r2SCAN+rVV10 predicts that (In, H) co-doped rutile TiO2 (1 Ti-site In and 1 interstitial H in 8 f.u.) (most stable ordering identified (P1), optimized at zero stress, undistorted rutile axes labeled so that a ≤ b) (remark: this method missed its lab check; undoped rutile TiO2 comes out much too soft) has an a-axis soft-mode frequency of 75 cm^-1, an ω_soft (E ∥ b) of 75 cm^-1, a soft TO mode frequency for E ∥ c of 115 cm^-1, a soft-mode share of the a-axis lattice permittivity of 0.20, a relative contribution of the soft mode to the lattice dielectric constant along b of 0.12 and a relative contribution of the soft mode to the lattice dielectric constant along c of 0.16.
harmonic transition-state theory on r2SCAN+rVV10//rev-vdW-DF2 gives *SiIOCH3 → *CH3O + *SiI on the Si-terminated (10-12) facet of TaSi2 (remark: the same calculation in rev-vdW-DF2 missed its lab check on barriers; a pose with a barely broken bond is lower) a log10(kf/s⁻¹) at 200 °C of 12.6, a log10(kf/s⁻¹) at 300 °C of 12.6 and a log10(kf/s⁻¹) at 400 °C of 12.7.
HSE gives interstitial Ge in zinc-blende SiGe in F-43m (an ordered alloy, charge +1, spin 1/2, about Cs symmetry, nucleus: Si with 4 Ge at 2.40 to 2.41 Å, 4.58 Å from the atom with the most spin, mean of 2 alike) (remark: this charge is never the stable one; the isotropic part lacks core polarization) an A_iso(²⁹Si) of -59.4 MHz and a ²⁹Si dipolar hyperfine coupling T (A∥ = a_iso + 2T) of -2.47 MHz.
r²SCAN predicts that an O atom (bonded to 1 In and 2 Ga; 2.91 Å from the defect) at interstitial H (charge -1; as H on metal; nearest metals In at 1.8 Å, In at 2.0 Å, Ga at 3.0 Å, Ga at 3.0 Å and In at 3.1 Å) in amorphous InGaZnO4 (remark: such values missed their lab check; a learned potential made the glass; usually not the lowest form at this charge; includes a lasting rearrangement of the glass) has a ¹⁷O QCC (C_Q) of 4.53 MHz and a quadrupole asymmetry parameter η of 0.81.